DFT results

Q: What does LAK on r²SCAN geometries give for a Zn atom (bonded to 4 O; 3.74 Å from the defect) at an O vacancy holding one H (charge +1; as H on metal; the missing O was bonded to 1 In and 2 Zn; nearest metals Zn at 2.0 Å, Zn at 2.2 Å, In at 2.5 Å, Zn at 3.0 Å and In at 3.1 Å) in amorphous In-Ga-Zn oxide (In:Ga:Zn = 2:1:3) (remark: such values missed their lab check; a learned potential made the glass)?
A: The C_Q (e²qQ/h) of ⁶⁷Zn is 12.6 MHz.

Task: estimate the rev-vdW-DF2 result for solid Ba(C12H26O6)(hfac)2 (C12H26O6 has SMILES COCCOCCOCCOCCOCCOC) (molecular crystal, sp. gr. C2/c, Z(primitive) = 4) (remark: this method missed its lab check on differences between like compounds; this functional's sublimation energies depend on the pseudopotentials).
Answer: magnitude of the static lattice energy (vibrations neglected) 160.3 kJ/mol, enthalpy of sublimation at 298 K, estimated as the static sublimation energy minus 2RT 155.3 kJ/mol, cohesive energy of the crystal relative to unrelaxed molecules 171.6 kJ/mol and ΔE_relax (isolated molecule, crystal geometry → optimized geometry) -11.3 kJ/mol

Task: estimate the HISS result for vacant O site near the boundary between non-crystalline Al2O3 and non-crystalline InGaZnO4 (1.4 Å deep in a-Al2O3, measured from interface 2) (remark: one site in one model; a metastable level in HSE06; the same calculation in HSE06 missed its lab check).
Answer: (+1/0) charge transition level above the VBM of amorphous InGaZnO4 3.30 eV

Q: What does DFT (LDA) give for a stack of WSe2, MoSe2 and WSe2 (bottom to top) in AbA BcB CaC stacking (sites lettered from the bottom, anions in capitals, strained to a common lattice) (remark: not checked against measurements; the LDA lacks long-range dispersion)?
A: The binding energy per interface between layers is 12.80 meV/Å^2.

Q: What does HSE06 on r²SCAN geometries give for an O atom (bonded to 1 Ga and 2 Zn; 2.93 Å from the defect) at interstitial H (charge -1; as a hydroxyl; nearest metals Zn at 2.5 Å, Zn at 2.7 Å, Zn at 2.8 Å, Ga at 2.9 Å and Ga at 3.0 Å) in amorphous oxide of Ga and Zn in the atomic ratio 1:2 (remark: such values missed their lab check; a learned potential made the glass; it may ionize in a larger cell; metals trap two of the electrons, and in HSE06 such forms are almost never as stable as charge +1)?
A: The C_Q(¹⁷O) is 5.43 MHz.

Q: What does B2GP-PLYP-D3(BJ)//ωB97X-D3(BJ) give for the gas-phase dissociative ionization e⁻ + GaH(NEtMe) → Ga(NEtMe) + H⁺ + 2 e⁻ (remark: not checked against measurements)?
A: The thermochemical threshold at 0 K is 14.82 eV.

Task: estimate the DD-PBE0 on HSE06 geometries result for the fluorine–zinc complex (F_{i}–Zn_{Si}) in diamond cubic Si (charge 0, spin 1/2, about Cs symmetry, nucleus: Si with 4 Si at 2.36 Å, 3.7 Å from the atom with the most spin, mean of 2 alike) (remark: the isotropic part lacks core polarization).
Answer: isotropic ²⁹Si hyperfine parameter A_iso -11.4 MHz and anisotropic ²⁹Si hyperfine constant b (A∥ = a + 2b) -3.71 MHz

Q: What does r²SCAN+rVV10 give for a 3-atom cluster of rhodium on an α-cristobalite SiO2(101) slab terminated with 4.9 single silanols nm⁻² (most stable cluster geometry obtained, surface reaction not included) (remark: this method missed its lab check; may include a change of the surface itself; rests on an intact structure that is metastable against reacting with the surface)?
A: The −E_form per atom of the adsorbed cluster, relative to isolated adatoms (positive = stable) is 1.21 eV and the detachment energy of one atom to an isolated adatom is 2.30 eV.

Task: estimate the r²SCAN+rVV10 result for the band of the bend of OH bonded to two Hf (the higher in wavenumber of 2 such; one mode per cell) at the reacting site after the step O-H* + O-HfCl3* → (O)2HfCl2* + HCl (earlier: HfCl4 binds at O-H and loses Cl as HCl) on hydroxylated (-111) surface of monoclinic HfO2 with 2.3 terminal OH/nm² and 2.3 bridging OH/nm² (supercell cross-section 1.3 nm²) (remark: such values missed their lab check in r2SCAN+rVV10; the product may have lower forms).
Answer: ω_harm 1074 cm⁻¹ and harmonic wavenumber with deuterium substituted for hydrogen 779 cm⁻¹

Task: estimate the ωB97X-D3(BJ) result for gaseous HfCp2⁺ (doublet, cation of: bis(cyclopentadienyl)hafnium).
Answer: zero-point energy correction 4.617 eV

Task: estimate the r²SCAN on r²SCAN+rVV10 geometries result for the reaction Si-H + H2O → Si-OH + H2 of one molecule with one Si-H bond in amorphous SiN:H containing 20 at.% hydrogen (modeled as Si44N62H26) (scissile bond 1.48 Å, one site picked for a low-lying TS, Si reaction center bound to 1 H and 3 N, departing H bound to 1 Si) (remark: barely checked against measurements; the glass is a bond-switching model; other bonds change too; probably about 0.2 eV too low, to judge by coupled cluster on molecules).
Answer: E(TS) − E(free molecule) − E(empty glass) 1.09 eV and activation energy Ea from the lowest-energy pre-reaction state at the bond 1.71 eV

Q: What does DFT (r2SCAN) give for V_O in a-In-Ga-Zn-O (In:Ga:Zn = 1:1:2) (realization no. 8 of the 162-atom cell, electron chemical potential at the CBM, atomic reference ½O2) (remark: a learned potential made the glass; not checked against measurements)?
A: The E_form (q = +2, most stable site) is 2.17 eV and the E_form (q = 0, most stable site) is 2.67 eV.